DFT results

[HSE06 + SOC] Hg0.25Zn0.75S0.125Te0.875–ZnTe heterointerface, coherently strained to (001)-oriented GaSb: conduction band discontinuity ΔEc (positive if higher in ZnTe) = 0.670 eV, valence band discontinuity ΔEv (positive if higher in Hg0.25Zn0.75S0.125Te0.875) = 0.058 eV, calculated band gap Eg of Hg0.25Zn0.75S0.125Te0.875 = 1.231 eV, calculated band gap Eg of ZnTe = 1.959 eV
[HSE06 + SOC] Zn0.25Cd0.75Se/ZnS0.1875Te0.8125 on ZnTe(001): conduction band discontinuity ΔEc (positive if higher in ZnS0.1875Te0.8125) = 0.988 eV, valence band discontinuity ΔEv (positive if higher in Zn0.25Cd0.75Se) = -0.674 eV, calculated band gap Eg of Zn0.25Cd0.75Se = 1.469 eV, calculated band gap Eg of ZnS0.1875Te0.8125 = 1.783 eV
[HSE06 + SOC] MgS0.9375Se0.0625–Zn0.375Mg0.625S heterointerface, coherently strained to (110)-oriented GaAs: conduction band discontinuity ΔEc (positive if higher in Zn0.375Mg0.625S) = -0.289 eV, valence band discontinuity ΔEv (positive if higher in MgS0.9375Se0.0625) = -0.297 eV, calculated band gap Eg of MgS0.9375Se0.0625 = 4.340 eV, calculated band gap Eg of Zn0.375Mg0.625S = 3.755 eV
[HSE06 + SOC] In0.875Al0.125As0.625P0.375–InP heterointerface, coherently strained to (110)-oriented InP: conduction band discontinuity ΔEc (positive if higher in InP) = 0.082 eV, valence band discontinuity ΔEv (positive if higher in In0.875Al0.125As0.625P0.375) = 0.321 eV, calculated band gap Eg of In0.875Al0.125As0.625P0.375 = 0.981 eV, calculated band gap Eg of InP = 1.384 eV
[HSE06 + SOC] Hg0.125Zn0.875S0.25Te0.75–Cd0.875Mg0.125S0.4375Te0.5625 heterointerface, coherently strained to (001)-oriented GaSb: conduction band discontinuity ΔEc (positive if higher in Cd0.875Mg0.125S0.4375Te0.5625) = -0.327 eV, valence band discontinuity ΔEv (positive if higher in Hg0.125Zn0.875S0.25Te0.75) = 0.305 eV, calculated band gap Eg of Hg0.125Zn0.875S0.25Te0.75 = 1.416 eV, calculated band gap Eg of Cd0.875Mg0.125S0.4375Te0.5625 = 1.394 eV
[HSE06 + SOC] Al0.75Ga0.25P–Al0.5625Ga0.4375P heterointerface, coherently strained to (001)-oriented GaP: conduction band discontinuity ΔEc (positive if higher in Al0.5625Ga0.4375P) = 0.111 eV, valence band discontinuity ΔEv (positive if higher in Al0.75Ga0.25P) = -0.106 eV, calculated band gap Eg of Al0.75Ga0.25P = 2.206 eV, calculated band gap Eg of Al0.5625Ga0.4375P = 2.211 eV
[HSE06 + SOC] ZnTe–CdS0.625Te0.375 heterointerface, coherently strained to (001)-oriented GaSb: conduction band discontinuity ΔEc (positive if higher in CdS0.625Te0.375) = -1.146 eV, valence band discontinuity ΔEv (positive if higher in ZnTe) = 0.485 eV, calculated band gap Eg of ZnTe = 1.959 eV, calculated band gap Eg of CdS0.625Te0.375 = 1.297 eV
[HSE06 + SOC] InP–MgSe heterointerface, coherently strained to (110)-oriented MgSe (remark: this method failed a lab check: barrier for electrons): conduction band discontinuity ΔEc (positive if higher in MgSe) = 0.805 eV
[HSE06 + SOC] In0.25Al0.625Ga0.125As–GaAs0.1875P0.1875Sb0.625 heterointerface, coherently strained to (001)-oriented InP: conduction band discontinuity ΔEc (positive if higher in GaAs0.1875P0.1875Sb0.625) = -0.037 eV, valence band discontinuity ΔEv (positive if higher in In0.25Al0.625Ga0.125As) = -0.690 eV, calculated band gap Eg of In0.25Al0.625Ga0.125As = 1.577 eV, calculated band gap Eg of GaAs0.1875P0.1875Sb0.625 = 0.849 eV
[HSE06 + SOC] InAs0.4375P0.5625/InAs0.625P0.375 on InP(001): conduction band discontinuity ΔEc (positive if higher in InAs0.625P0.375) = -0.087 eV, valence band discontinuity ΔEv (positive if higher in InAs0.4375P0.5625) = -0.112 eV, calculated band gap Eg of InAs0.4375P0.5625 = 0.896 eV, calculated band gap Eg of InAs0.625P0.375 = 0.697 eV
[HSE06 + SOC] Al0.25Ga0.75As0.8125P0.1875–In0.3125Al0.25Ga0.4375As heterointerface, coherently strained to (001)-oriented GaAs: conduction band discontinuity ΔEc (positive if higher in In0.3125Al0.25Ga0.4375As) = -0.299 eV, valence band discontinuity ΔEv (positive if higher in Al0.25Ga0.75As0.8125P0.1875) = -0.187 eV, calculated band gap Eg of Al0.25Ga0.75As0.8125P0.1875 = 1.767 eV, calculated band gap Eg of In0.3125Al0.25Ga0.4375As = 1.281 eV
[HSE06 + SOC] MgSe0.75Te0.25–CdS0.125Se0.875 heterointerface, coherently strained to (001)-oriented GaSb: conduction band discontinuity ΔEc (positive if higher in CdS0.125Se0.875) = -1.284 eV, valence band discontinuity ΔEv (positive if higher in MgSe0.75Te0.25) = -0.196 eV, calculated band gap Eg of MgSe0.75Te0.25 = 2.912 eV, calculated band gap Eg of CdS0.125Se0.875 = 1.432 eV
[HSE06 + SOC] In0.875Al0.0625Ga0.0625P/In0.8125Ga0.1875As on InP(001): conduction band discontinuity ΔEc (positive if higher in In0.8125Ga0.1875As) = -0.512 eV, valence band discontinuity ΔEv (positive if higher in In0.875Al0.0625Ga0.0625P) = -0.523 eV, calculated band gap Eg of In0.875Al0.0625Ga0.0625P = 1.456 eV, calculated band gap Eg of In0.8125Ga0.1875As = 0.421 eV
[HSE06 + SOC] In0.3125Al0.6875P–AlAs heterointerface, coherently strained to (001)-oriented GaAs: conduction band discontinuity ΔEc (positive if higher in AlAs) = 0.135 eV, valence band discontinuity ΔEv (positive if higher in In0.3125Al0.6875P) = -0.250 eV, calculated band gap Eg of In0.3125Al0.6875P = 2.087 eV, calculated band gap Eg of AlAs = 1.971 eV
[a dielectric-dependent hybrid + SOC] KTaO3–SrHfO3 heterointerface, coherently strained to (001)-oriented SrHfO3 (remark: this method failed a lab check: barrier for electrons): conduction band discontinuity ΔEc (positive if higher in SrHfO3) = 2.356 eV
[HSE06 + SOC] Al0.0625Ga0.9375N–In0.25Al0.3125Ga0.4375N heterointerface, coherently strained to (0001)-oriented GaN: conduction band discontinuity ΔEc (positive if higher in In0.25Al0.3125Ga0.4375N) = -0.391 eV, calculated band gap Eg of Al0.0625Ga0.9375N = 3.346 eV, calculated band gap Eg of In0.25Al0.3125Ga0.4375N = 2.904 eV
[HSE06 + SOC] Al0.75Ga0.25P–In0.25Ga0.75P heterointerface, coherently strained to (001)-oriented In0.25Ga0.75P: conduction band discontinuity ΔEc (positive if higher in In0.25Ga0.75P) = 0.501 eV, valence band discontinuity ΔEv (positive if higher in Al0.75Ga0.25P) = -0.378 eV, calculated band gap Eg of Al0.75Ga0.25P = 2.058 eV, calculated band gap Eg of In0.25Ga0.75P = 2.181 eV
[HSE06 + SOC] Al0.8125Ga0.1875As–AlAs heterointerface, coherently strained to (001)-oriented Al0.4375Ga0.5625As: conduction band discontinuity ΔEc (positive if higher in AlAs) = -0.108 eV, valence band discontinuity ΔEv (positive if higher in Al0.8125Ga0.1875As) = 0.112 eV, calculated band gap Eg of Al0.8125Ga0.1875As = 1.977 eV, calculated band gap Eg of AlAs = 1.980 eV
[HSE06 + SOC] Al0.4375Ga0.5625N–Al0.75Ga0.25N heterointerface, coherently strained to (0001)-oriented GaN: conduction band discontinuity ΔEc (positive if higher in Al0.75Ga0.25N) = 0.401 eV, calculated band gap Eg of Al0.4375Ga0.5625N = 4.003 eV, calculated band gap Eg of Al0.75Ga0.25N = 4.544 eV
[HSE06 + SOC] InP–CdS heterointerface, coherently strained to (110)-oriented InP (remark: this method failed a lab check: barrier for electrons): conduction band discontinuity ΔEc (positive if higher in CdS) = -0.207 eV [lab value: the interface of InP with CdS: conduction band offset 0.3 eV (in size, (100) face, crystalline CdS on InP(100), photoemission)]
[HSE06 + SOC] Al0.25Ga0.75Sb/Al0.375Ga0.625Sb on Al0.375Ga0.625Sb(001): conduction band discontinuity ΔEc (positive if higher in Al0.375Ga0.625Sb) = 0.132 eV, valence band discontinuity ΔEv (positive if higher in Al0.25Ga0.75Sb) = 0.061 eV, calculated band gap Eg of Al0.25Ga0.75Sb = 0.855 eV, calculated band gap Eg of Al0.375Ga0.625Sb = 1.048 eV
[a dielectric-dependent hybrid + SOC] LaIn0.5Y0.5O3–SrHfO3 heterointerface, coherently strained to (001)-oriented SrHfO3 (remark: this method failed a lab check: barrier for electrons): conduction band discontinuity ΔEc (positive if higher in SrHfO3) = -0.357 eV
[a dielectric-dependent hybrid + SOC] SrSnO3–Sr0.5Pb0.5HfO3 heterointerface, coherently strained to (001)-oriented Sr0.5Pb0.5HfO3 (remark: this method failed a lab check: barrier for electrons): conduction band discontinuity ΔEc (positive if higher in Sr0.5Pb0.5HfO3) = 1.550 eV
[HSE06 + SOC] GaAs–AlAs0.375P0.625 heterointerface, coherently strained to (110)-oriented GaAs: conduction band discontinuity ΔEc (positive if higher in AlAs0.375P0.625) = -0.091 eV, valence band discontinuity ΔEv (positive if higher in GaAs) = 0.773 eV, calculated band gap Eg of GaAs = 1.304 eV, calculated band gap Eg of AlAs0.375P0.625 = 1.986 eV